Simulation summary

OsBiSe(010) in P21/c, monoclinic, 16.0-Å-thick slab by TPSS -> electron affinity (EA) 4.3 eV
WReS4, sheet by DFT (LDA) -> density of states N(E) averaged over approximately EF ± 0.4 eV 0.494 states/eV per atom
HfSHBr in R3m by rev-vdW-DF2 -> enthalpy of formation -1.4 eV atom⁻¹
TaNbCrRu(110) in P4mm, tetragonal, 8.7-Å-thick slab by MS-PBEl (remark: doubtful: it includes the strain energy of another functional's geometry) -> surface energy per unit area 2.9 J/m²
ordered In0.125Ga0.375Al0.5As in C2, monoclinic by mTASK -> calculated largest eigenvalue gap in the neighborhood of the Fermi level 1.862 eV, calculated E_LUMO − E_HOMO 1.862 eV
NbW7 in P4/mmm, tetragonal by rev-vdW-DF2 -> density of states N(E) averaged over approximately EF ± 0.4 eV 0.416 states/eV per atom
Ti2PdN in P63/mmc, hexagonal by DFT (r2SCAN) -> cell parameter a 2.967 Å, c lattice constant 13.29 Å, density ρ 7.085 g/cm^3, average nearest-neighbor distance ⟨dNN⟩ 2.245 Å, minimum interatomic distance 2.077 Å
Pd2AgZn in Fm-3m, cubic, neutral zinc vacancy (V_Zn), 32-atom cell, chemical potentials of the pure elements by r2SCAN+SOC -> E_f 2.3 eV